We ran DFT-r2SCAN on BaFeO₂F (P4/mmm, tetragonal) and found that its in-plane strain for the best match to the Fe(001) substrate without symmetry breaking is 1.9 %, its minimal coincident interface area (MCIA) with Fe(001) at 2% tolerance is 16 Å², its misfit strain ε on Fe(001) (optimal simple match with symmetry preserved) is 1.9 % and its lattice mismatch strain with Fe(001) at the best simple match is 1.9 %.
When Mn₆Co₄Al₅ (I4/mmm, tetragonal) is calculated with DFT-r2SCAN, the in-plane strain for the best match to the Fe(001) substrate without symmetry breaking is 2.0 %, the minimal coincident interface area (MCIA) with Fe(001) at 2% tolerance is 131 Å² and the lattice mismatch strain with Fe(001) at the best simple match is 2.0 %.
We ran DFT-r2SCAN on NdMn₂Si₂ (I4/mmm, tetragonal) and found that its in-plane strain for the best match to the Fe(001) substrate without symmetry breaking is 1.7 %, its minimal coincident interface area (MCIA) with Fe(001) at 2% tolerance is 16 Å², its misfit strain ε on Fe(001) (optimal simple match with symmetry preserved) is 1.7 % and its lattice mismatch strain with Fe(001) at the best simple match is 1.7 %.